First-principles data

Compound  Symmetry  Case  Method  Result
TiWAl4 intermetallic  Amm2  under uniaxial strain of +2% in the [001] direction  PBEsol  electronic DOS in a window of about ±0.2 eV centered on the Fermi energy 0.609 states/eV per atom; strain energy per atom 2.553 meV per atom; σ (uniaxial, tension positive) 2.526 GPa
Ta2Co intermetallic  I4/mcm  -  rSCAN  electronic DOS in a window of about ±0.2 eV centered on the Fermi energy 0.845 states/eV per atom
ZnCdAsCl  P-6m2  -  PW91  electronic DOS in a window of about ±0.2 eV centered on the Fermi energy 0.238 states/eV per atom; Fermi velocity averaged over the Fermi surface 3.950 10⁵ m/s; stiffness matrix element C11 46.71 GPa; stiffness matrix element C12 59.77 GPa; stiffness matrix element C13 22.71 GPa; stiffness matrix element C33 106.5 GPa
TaSnS4  P2/m  on the lattice of TaPtS4  PBE+D3(BJ)  electronic DOS in a window of about ±0.2 eV centered on the Fermi energy 0.382 states/eV per atom
strontium copper antimonide (SrCu2Sb2)  P4/nmm  (001)-plane biaxial strain: +1%, cell clamped out of plane  r2SCAN  electronic DOS in a window of about ±0.2 eV centered on the Fermi energy 0.304 states/eV per atom; strain energy per atom 1.830 meV per atom; average in-plane normal stress (+ tensile, − compressive) 1.412 GPa
niobium tungsten germanide (NbW2Ge6)  C222  -  r2SCAN  electronic DOS in a window of about ±0.2 eV centered on the Fermi energy 0.311 states/eV per atom
iridium nickel silicide (IrNi3Si4)  R3  -  PBEsol  electronic DOS in a window of about ±0.2 eV centered on the Fermi energy 0.286 states/eV per atom
silver nickel antimonide (AgNiSb2)  P-3m1  -  PBE  electronic DOS in a window of about ±0.2 eV centered on the Fermi energy 0.374 states/eV per atom; Fermi velocity averaged over the Fermi surface 7.143 10⁵ m/s
InBiS2  P-6m2  -  r2SCAN  electronic DOS in a window of about ±0.2 eV centered on the Fermi energy 0.184 states/eV per atom; Fermi velocity averaged over the Fermi surface 4.316 10⁵ m/s
bismuth telluride (Bi2Te)  P4/nmm  -  LDA  electronic DOS in a window of about ±0.2 eV centered on the Fermi energy 0.627 states/eV per atom
MgNiZn intermetallic  Imma  at 6 GPa  LDA  electronic DOS in a window of about ±0.2 eV centered on the Fermi energy 0.411 states/eV per atom
CoRuSi2  P4mm  -  r2SCAN  electronic DOS in a window of about ±0.2 eV centered on the Fermi energy 0.535 states/eV per atom; Fermi velocity averaged over the Fermi surface 3.089 10⁵ m/s
YAgOSe  R3m  -  LDA  electronic DOS in a window of about ±0.2 eV centered on the Fermi energy 0.013 states/eV per atom
AuAg2Sn3 intermetallic  Fmm2  uniaxial ε_[100] = -3%, ε⊥ = 0  PBE  electronic DOS in a window of about ±0.2 eV centered on the Fermi energy 0.335 states/eV per atom
Zr2SSeTe2  P3m1  -  PBE+D3(BJ)  electronic DOS in a window of about ±0.2 eV centered on the Fermi energy 0.225 states/eV per atom
palladium ruthenium nickel germanide (Pd2RuNiGe2)  P-6m2  at 7.5 GPa  PBEsol  electronic DOS in a window of about ±0.2 eV centered on the Fermi energy 0.527 states/eV per atom